Calculated properties

At the SOGGA11 level, Sb_S (next to 2 Sn and 1 Zr) in S8Sn2TiZr (space group P2/m) (1 of 16 replaced) (remark: doubtful: it includes the strain energy of another functional's geometry) shows an energy of substitution of 1.00 eV.

According to r2SCAN meta-GGA, Na substituting for La in rhombohedral LaAlO3 (space group R-3c) (1 in 8) (remark: doubtful: it includes the strain energy of another functional's geometry) has an energy of substitution of 8.70 eV.

At the WC level, Ge_Si in Al3FeLa3Si2 (space group P31m) (1 of 6 replaced) (remark: doubtful: it includes the strain energy of another functional's geometry) shows an energy of substitution of -0.29 eV.

At the HSE06 hybrid DFT level, S substituting for Cl (site 2 of 2) in RbCl (space group R3m) (1 in 14) shows an energy of substitution of 3.31 eV.

According to DFT (PBEsol), Y_Eu in EuInPt4 (space group F-43m) (1 of 4 replaced) has an energy of substitution of -0.44 eV.

According to HSE06 hybrid DFT, Y_In (11-fold site) in In3Pt2 (space group P-3m1) (1 of 18 replaced) (remark: doubtful: it includes the strain energy of another functional's geometry) has an energy of substitution of -1.31 eV.

At the BEEF-vdW level, Nb_V (next to 4 Pt and 10 V) in PtV7 (space group I4/mmm) (1 of 28 replaced) (remark: doubtful: it includes the strain energy of another functional's geometry) shows an energy of substitution of 0.12 eV.

According to PBEsol+D3, Pb_Si in HP-clinoenstatite magnesium metasilicate (1 of 8 replaced) (remark: doubtful: it includes the strain energy of another functional's geometry) has an energy of substitution of 7.56 eV.

According to PET-OMat-S (machine-learned potential), I substituting for Br (site 2 of 2) in CaHBr2 (space group P-1) (1 in 16) has an energy of substitution of 0.66 eV.

At the TM level, Ga substituting for Zn (site 4 of 5) in MgHg2Zn5S8 (space group P3m1) (1 in 15) (remark: doubtful: it includes the strain energy of another functional's geometry) shows an energy of substitution of 1.04 eV.

At the HSE06 hybrid DFT level, As_Ge (site 1 of 3) in Ge7Rh5 (space group I4mm) (1 of 21 replaced) shows an energy of substitution of -0.28 eV.

According to MACE-MPA-0 (machine-learned potential), Pd_Ta in wolframite indium tantalate (1 of 4 replaced) has an energy of substitution of 10.17 eV.